* Cd2P2O7 (P-1), (011) surface, ending in half a plane of O over Cd: DFT (r2SCAN) surface energy per unit area 0.45 J/m²
* LiPdGaF6(0001) (P-31c), top layer a half layer of Pd, then 3 F: DFT (r2SCAN) surface energy per unit area 0.75 J/m²
* ordered Zr0.75Ti0.25N(01-12) (R-3m), top layer a half layer of N, then a half layer of Zr, a half layer of N and ZrTi: DFT (r2SCAN) surface energy per unit area 2.22 J/m²
* ZnV2O6(010) (Pbcn), top layer 2 O, then 4 O: DFT (r2SCAN) surface energy per unit area 0.52 J/m²